[r2SCAN-D4/SMD//B3LYP-D4] neutral aqueous hydrolysis of Si(OH)2F–OSi(OH)3 (a cluster mimicking SiO2) at the Si–O bond, 3 additional explicit water molecules, pure water, associative pathway, not the lowest one found (remark: this method missed its lab check): largest free energy barrier at 25 °C measured from the reactants or any preceding minimum = 50.3 kJ mol⁻¹
[B2GP-PLYP-D3(BJ)//ωB97X-D3(BJ)] electron-impact dissociative attachment of ClNO gas forming NO and Cl⁻ (remark: not checked against measurements): thermochemical reaction threshold ΔE(0 K) = -2.04 eV